Computed values

According to HISS, O vacancy with 2 added Cl atoms near the amorphous SiO₂/amorphous InGaZnO₄ interface (0.8 Å into the a-InGaZnO₄ from interface 1) (remark: one site in one model; a metastable level in HSE06; includes a wider rearrangement of the stack; the same calculation in HSE06 missed its lab check) has a thermodynamic transition level ε(+1/0) relative to the valence band maximum of amorphous InGaZnO₄ of 1.54 eV.